DFT results

## Rb4AgCd3F12 (Im-3m, #229)
r²SCAN results
electron effective mass: 15.00 m₀

## La3InTe6 (Cmc2_1, #36)
r2SCAN+rVV10 results
electron effective mass: 0.68 m₀

## Na3Ca2SbO6 (Fddd, #70)
r²SCAN results
electron effective mass: 0.44 m₀

## strontium sulfite (Pnma, #62)
r²SCAN results
electron effective mass: 1.70 m₀

## TmAgS2 (I41md)
r²SCAN results
electron effective mass: 0.29 m₀

## La3NpO4Cl4 (P4mm, #99)
r²SCAN results
electron effective mass: 3.00 m₀

## CsTlAg2F6 (R3, #146)
r²SCAN results
electron effective mass: 0.57 m₀

## MgZnMo2N4 (P-3m1)
r²SCAN results
electron effective mass: 0.75 m₀